Crystal; Case; Functional; Effective coordination number of V; Mean bond length of V [Å]; Effective coordination number of O; Mean bond length of O [Å]
tetragonal Hf0.5Zr0.5O2:Sc,V (P42/nmc, 9.38% Sc and 9.38% V relative to all cations); stress-free, Hf13Zr13Sc3V3O64 SQS supercell, one configuration; r2SCAN+rVV10; 4.0; 1.750; 2.9; 2.058